| Formula | Symmetry | Case | Method | Remark | Lattice thermal conductivity at 300 K (with only the defect's mass change) [W/(m K)] |
|---|---|---|---|---|---|
| 3C-carborundum | F-43m, #216 | Pt atom occupying a C lattice site, charge +2, no free-carrier scattering, 1e20 defects/cm³ | HSE06 (partly with r2SCAN force constants) + T-matrix and Boltzmann transport | the same calculation in r2SCAN missed its lab check on dopants that give free carriers; from a small supercell, whose images affect the defect strongly | 168 |